First-principles data

With DFT (r2SCAN), we obtain for Cu₆B₁₂O₂₅(201̄) surface (space group C2, monoclinic) (remark: may be polar) a γ_surf of 1.19 J/m2.
Calculations on Mn₂SiN₃(100) surface (space group Cmc2₁, orthorhombic) with DFT (r2SCAN) yield a γ_surf of 1.30 J/m2.
Calculations on TmFePd₆(201) surface (space group P4/mmm, tetragonal) with DFT (r2SCAN) yield a γ_surf of 1.57 J/m2.
Calculations on the (111) surface of VNiSb (space group F-43m) with r2SCAN+rVV10 yield a γ_surf of 1.63 J/m2.
With r2SCAN+rVV10, we obtain for ScZr₂NbFe₈(202̄1) surface (space group P3m1, trigonal) a γ_surf of 2.69 J/m2.
Calculations on the (011) surface of NbVAs2 (space group P21/m) with DFT (r2SCAN) yield a γ_surf of 1.40 J/m2.
Calculations on Mg₂NbN₃(201̄) surface (space group C2/c, monoclinic) with DFT (r2SCAN) yield a γ_surf of 1.00 J/m2.
Calculations on Na₂BeO₂(010) surface (space group Ibam, orthorhombic) with DFT (r2SCAN) yield a γ_surf of 0.68 J/m2.
Calculations on Nb₂V₅MnSiB₄(103) surface (space group I4cm, tetragonal) (spin polarization neglected) with DFT (r2SCAN) yield a γ_surf of 3.20 J/m2.
Calculations on Th₂Se₃(103) surface (space group Pnma, orthorhombic) with DFT (r2SCAN) yield a γ_surf of 0.76 J/m2.
With DFT-PBEsol, we obtain for Co₂Be(332) surface (space group I4/mcm, tetragonal) a γ_surf of 2.89 J/m2.
With DFT (r2SCAN), we obtain for the (331) surface of Rh2MnSi (space group Fm-3m) a γ_surf of 1.87 J/m2.
Calculations on beta-TaON(111) surface (space group P2₁/c, monoclinic) with DFT (r2SCAN) yield a γ_surf of 1.57 J/m2.
Calculations on Mn₄Ir₃Ga(116) surface (space group I4̄m2, tetragonal) with DFT (r2SCAN) yield a γ_surf of 1.96 J/m2.
With DFT (r2SCAN), we obtain for Fe₂CoNi(331) surface (space group Fm3̄m, cubic) a γ_surf of 2.39 J/m2.
Calculations on Ga₄SnSb₂Se(100) surface (space group I4̄2m, tetragonal) with r2SCAN+rVV10 yield a γ_surf of 0.69 J/m2.
With DFT (r2SCAN), we obtain for B₄O₃N₂(100) surface (space group Fdd2, orthorhombic) a γ_surf of 3.10 J/m2.
With DFT (r2SCAN), we obtain for PbSn₂(112) surface (space group C2/m, monoclinic) a γ_surf of 0.54 J/m2.
With DFT (r2SCAN), we obtain for the (010) surface of LiO2 (space group Cccm) (remark: perhaps lowered by a distortion) a γ_surf of 0.36 J/m2.
Calculations on the (0001) surface of BiHg3SeS3Br (space group P63mc) with r2SCAN+rVV10 yield a γ_surf of 0.23 J/m2.
With DFT (r2SCAN), we obtain for ZrNb₃Fe₈(211) surface (space group I4̄2d, tetragonal) a γ_surf of 2.65 J/m2.
Calculations on Ni₂MnTiO₆(101̄4) surface (space group R3, rhombohedral) with r2SCAN+U (remark: may be polar) yield a γ_surf of 1.59 J/m2.
With DFT (r2SCAN), we obtain for Sr₃SiO₅(100) surface (space group P4/ncc, tetragonal) a γ_surf of 1.03 J/m2.
Calculations on the (10-11) surface of Sr6BiFe(BO3)6 (space group R-3) with r2SCAN+U (remark: may be polar) yield a γ_surf of 1.03 J/m2.
Calculations on Ca₆Ti₅VN₁₂(001) surface (space group Pmm2, orthorhombic) with DFT (r2SCAN) yield a γ_surf of 1.02 J/m2.
With DFT (r2SCAN), we obtain for Co₂NiB₂(010) surface (space group Cmmm, orthorhombic) a γ_surf of 2.34 J/m2.
Calculations on CsK₂LiGe₂Si₂(101) surface (space group Pnma, orthorhombic) with DFT (r2SCAN) (remark: may be polar) yield a γ_surf of 0.33 J/m2.
With DFT (r2SCAN), we obtain for the (11-1) surface of KTcO(AsO4) (space group C2/c) a γ_surf of 0.54 J/m2.
With DFT (r2SCAN), we obtain for the (311) surface of CrTa17N9 (space group Cm) a γ_surf of 2.73 J/m2.
With r2SCAN+rVV10, we obtain for Hg₂TeI₂(213) surface (space group I4̄2d, tetragonal) a γ_surf of 0.13 J/m2.
Calculations on the (11-23) surface of Rh2S3 (space group R-3c) with DFT (r2SCAN) yield a γ_surf of 1.22 J/m2.
Calculations on the (114) surface of Fe5SiB2 (space group I4/mcm) with DFT-PBEsol yield a γ_surf of 2.78 J/m2.